Ag2Pd2Sc (space group #12) / DFT (PBEsol) / average of the 14 shortest interatomic distances from the Ag site: 2.997 angstrom